Calculated properties

transition-state theory on optB88-vdW//r²SCAN+rVV10 (no better than guessing on published processes) gives the initial uptake of bis(cyclopentadienyl)cobalt with no inhibitor on Cu2O(100) with 5.6 bridging OH per nm² (a model of copper's native oxide) versus amorphous SiO2 with 4.1 OH per nm² (precursor at 10 Pa) (remark: r2SCAN+rVV10 missed its lab check on sticking probabilities; first steps on ideal surfaces, not a film's selectivity; one patch of a glass that a learned potential made; the slab has a lower form; this approach missed its lab check on selectivity) a decades of uptake selectivity, oxidised Cu over SiO2, at 150 °C of -3.5, a decades of uptake selectivity, oxidised Cu over SiO2, at 250 °C of -4.0 and a decades of uptake selectivity, oxidised Cu over SiO2, at 350 °C of -4.3.